MnRu2 in Cm, #8 by r²SCAN -> minimum Mn–Ru interatomic distance 2.59 Å, Ru–Ru nearest-neighbor distance 2.63 Å
LiBaNpTe3 in Cmcm by r2SCAN+rVV10 shifted to the HSE06 gap -> n(0) 2.64, optical dielectric constant 6.97, n(589 nm) 2.78, long-wavelength refractive-index anisotropy 0.142, refractive-index anisotropy at 589 nm 0.252, direct optical absorption onset E_onset at 1 μm⁻¹ 1.66 eV
Y2NiGa10 in I4/mmm, #139 by r²SCAN -> colour parameter L* 84, redness (a*) -2, b* (CIELAB color) 1, metric chroma C*ab 2
IrPdCuGa in F-43m by r²SCAN -> interband imaginary permittivity ε″ at 3 eV 11, interband imaginary permittivity ε″ at 5 eV 6.0
GdIn in P4/mmm, #123 by r²SCAN -> λ at the reflectance dip 730 nm, reflectivity at the bottom of the spectral dip 48 %
NiCu4Au5 in P4/mmm, #123 by r²SCAN -> ⟨ε2^inter⟩ (800–2500 nm) 26
BaAg6In6 in Immm, #71 by r²SCAN -> avg. Bader vol. (Ba) 26.2 Å3, avg. Bader vol. (Ag) 20.4 Å3, avg. Bader vol. (In) 23.0 Å3
LaRhSbO6 in P312, #149 by r2SCAN shifted to the HSE06 gap -> theoretical absorption threshold measured from the band-gap energy 0.10 eV, direct optical absorption onset E_onset at 10 μm⁻¹ 2.01 eV, linear absorption coefficient (direct transitions, 589 nm) 26 per μm, ideal solar cell efficiency for a 0.5 μm thick absorber with direct absorption only 19.2 %
La3Au3Zn8 in Immm, #71 by r²SCAN -> 5d orbital population per La atom (occupied states) 2.9, band center ε_5d − EF of occupied La states -2.39 eV, 4f orbital population per La atom (occupied states) 0.2, band center ε_4f − EF of occupied La states -1.73 eV, 5d orbital population per Au atom (occupied states) 9.7, band center ε_5d − EF of occupied Au states -4.89 eV
TiVO4 in P21/c, #14 by r2SCAN+U -> minimum V–O interatomic distance 1.89 Å, minimum Ti–O interatomic distance 1.94 Å
La3SnO in Cmmm, #65 by r2SCAN+rVV10 (remark: metallic, and in good metals electrons carry most of the heat) -> bulk/shear modulus ratio 1.92, longitudinal wave speed cL 3.97 km/s, transverse elastic wave velocity vt 2.20 km/s, average sound velocity 2.45 km/s, Debye temperature 246 K, minimum lattice contribution to the thermal conductivity 0.53 W/(m·K)
PbLa3VO8 in Cmcm, #63 by r²SCAN -> 6s orbital population per Pb atom (occupied states) 1.7, normalized first moment of the occupied Pb 6s projected density of states about the VBM -5.34 eV, 6p orbital population per Pb atom (occupied states) 1.0, normalized first moment of the occupied Pb 6p projected density of states about the VBM -2.56 eV, 5d orbital population per La atom (occupied states) 1.1, normalized first moment of the occupied La 5d projected density of states about the VBM -2.13 eV